Simulation summary

* methyl-terminated amorphous SiO2 with residual OH (2.8 Si-CH3 and 1.4 OH per nm²), a model of SiOCH, reaction O-H* + MoOCl4 → O-MoOCl3* + HCl, surface cell area 1.45 nm²: r2SCAN+rVV10 (remark: this method missed its lab check on barriers; one patch of a glass that a learned potential made; the slab may have a lower form) activation energy E_a referenced to the adsorbed state 0.69 eV, apparent barrier (transition state vs. separated reactants) -0.11 eV
* otherwise H-covered Si(001)-2×1, reaction PH2C(CH3)3(g) → PHC(CH3)3* + H* (dissociative adsorption) at the two atoms of one dimer (bare Si and bare Si), 2.36 nm² cell: RPBE//r2SCAN+rVV10 (remark: r2SCAN+rVV10 missed its lab check on barriers) E_a (relative to the adsorbed state) 0.47 eV, apparent activation energy (TS relative to the separated reactants) -0.12 eV, reverse barrier 1.38 eV